Computed values

Within PBEsol, the (11-20) surface of MoP [P-6m2] (6.4 Å film) is found to have an electron work function of 4.61 eV.
A 2D slab of Sb2Te3 (antimony tritelluride) [R-3m] (1-layer-thick film) was studied in r²SCAN, where its E_vac − E_VBM equals 4.99 eV.
The (001) surface of monoclinic GaAlO3 [C2/m] (11.0 Å film) was studied in PBE0@PBE, where its E_vac − E_VBM equals 8.55 eV.
Within PET-OMat-S (machine-learned potential), a neutral Al vacancy (5-fold site) in SrAl4 [I4/mmm] (45-atom cell, Al-rich) is found to have an energy of formation of 1.00 eV.
Mg substituting for Ni (4-fold site) in Ni3S4 [I41/amd] (1 in 12) was studied in LDA (remark: doubtful: it includes the strain energy of another functional's geometry), where its ΔE_sub equals 0.01 eV.
Within PBE, HfTa3Si4 [Pmm2] is found to have an electronic DOS in a window of about ±0.4 eV centered on the Fermi energy of 0.481 states/eV per atom.
Within PBEsol, BaPbSO6(110) surface [F-43m] (5.9 Å thick film) (remark: doubtful: the cells may differ in a second way, such as a distortion that only some of them made, so their differences needn't come from the stated change) is found to have an electronic DOS in a window of about ±0.2 eV centered on the Fermi energy of 1.311 states/eV per atom.
ordered InAl0.5Ga0.5S3 [R3] was studied in PBE, where its ρ equals 4.236 g/cm3, its nearest-neighbor distance averaged over all atoms equals 2.450 Å, its a-axis lattice constant equals 6.407 Å, its lattice parameter c equals 17.16 Å, its mean bond length at the Ga site for 6-fold coordination equals 2.531 Å and its mean bond length at the Al site for 6-fold coordination equals 2.463 Å.
Within PBE, the (100) surface of RhNiAs [P4/nmm] (5.3 Å film) (remark: doubtful) is found to have an electronic DOS in a window of about ±0.2 eV centered on the Fermi energy of 0.669 states/eV per atom.
Within PET-MAD-S 1.6 (machine-learned potential), a 2D slab of Bi2Sb4Se9 (remark: doubtful: the cell and its end members may not have kept one structure) is found to have an enthalpy of mixing from the two-dimensional end members Bi2Se3 and Sb2Se3 of the same structure type of -3.214 meV/atom.
Within HSE06@PBE, a (001) slab of ferruccite (sodium fluoborate) [Cmcm] (10.3 Å thick film) is found to have a calculated minimum direct energy gap of 10.32 eV.
rhombohedral elemental bismuth(0001) surface (11.6 Å thick film) was studied in r²SCAN+D4, where its electronic DOS in a window of about ±0.2 eV centered on the Fermi energy equals 0.124 states/eV per atom.